Calculated properties

* RbPrSe2 in R-3m, at 300 K: r²SCAN+rVV10 grain-interior phonon thermal conductivity parallel to a at 100 nm grain size 3.0 W m-1 K-1, κL ∥ b (within one 100 nm grain) 3.0 W m-1 K-1, c-axis lattice thermal conductivity of a single 100 nm grain 1.4 W m-1 K-1
* AlBaSi4O3N5 in No. 36, at 600 K: r2SCAN meta-GGA grain-interior phonon thermal conductivity parallel to a at 100 nm grain size 2.8 W m-1 K-1, κL ∥ b (within one 100 nm grain) 1.6 W m-1 K-1, c-axis lattice thermal conductivity of a single 100 nm grain 2.0 W m-1 K-1
* monoclinic barium magnesium disilicate, at 600 K: r2SCAN meta-GGA grain-interior phonon thermal conductivity parallel to a at 100 nm grain size 2.2 W m-1 K-1, κL ∥ b (within one 100 nm grain) 1.1 W m-1 K-1, c-axis lattice thermal conductivity of a single 100 nm grain 2.4 W m-1 K-1
* IrCuCa3O6 in No. 15, at 300 K: r2SCAN meta-GGA grain-interior phonon thermal conductivity parallel to a at 100 nm grain size 2.9 W m-1 K-1, κL ∥ b (within one 100 nm grain) 1.7 W m-1 K-1, c-axis lattice thermal conductivity of a single 100 nm grain 3.0 W m-1 K-1
* TiGe2O6 in No. 15, at 300 K: r2SCAN meta-GGA grain-interior phonon thermal conductivity parallel to a at 100 nm grain size 2.3 W m-1 K-1, κL ∥ b (within one 100 nm grain) 2.2 W m-1 K-1, c-axis lattice thermal conductivity of a single 100 nm grain 4.3 W m-1 K-1
* InBiSeS2 in No. 11, at 300 K: r²SCAN+rVV10 grain-interior phonon thermal conductivity parallel to a at 100 nm grain size 0.62 W m-1 K-1, κL ∥ b (within one 100 nm grain) 1.3 W m-1 K-1, c-axis lattice thermal conductivity of a single 100 nm grain 0.75 W m-1 K-1
* ZrFe2O5 in No. 63, at 300 K: r²SCAN+U grain-interior phonon thermal conductivity parallel to a at 100 nm grain size 4.2 W m-1 K-1, κL ∥ b (within one 100 nm grain) 3.4 W m-1 K-1, c-axis lattice thermal conductivity of a single 100 nm grain 4.4 W m-1 K-1
* CrIn2Te4 in No. 164, at 300 K: r²SCAN+rVV10 (remark: metallic, and in good metals electrons carry most of the heat; the lattice part leaves out scattering by electrons, so may be too high) grain-interior phonon thermal conductivity parallel to a at 100 nm grain size 3.1 W m-1 K-1, κL ∥ b (within one 100 nm grain) 3.1 W m-1 K-1, c-axis lattice thermal conductivity of a single 100 nm grain 0.51 W m-1 K-1